ωB97X-D3(BJ) run on transition state for gas-phase ligand exchange between TaHI4 and AlH3 to give TaH2I3 and AlH2I, singlet channel, step 2 out of 2 finished: Al-I distance (bond that the reaction forms) = 2.61 Å, Al-I Mayer bond order (bond that the reaction forms) = 0.69
HSE06 on r2SCAN geometries run on amorphous In-Ga-Zn oxide (In:Ga:Zn = 2:1:3), O atom (bonded to 1 In and 2 Ga; 1.85 Å from the defect) at an O vacancy (charge +2; the missing O was bonded to 2 Ga and 1 Zn; nearest metals Ga at 1.4 Å, Zn at 2.2 Å, Ga at 2.5 Å, Zn at 2.7 Å and Zn at 2.8 Å) (remark: such values missed their lab check; a learned potential made the glass; includes a lasting rearrangement of the glass) finished: quadrupole coupling C_Q of ¹⁷O = 5.24 MHz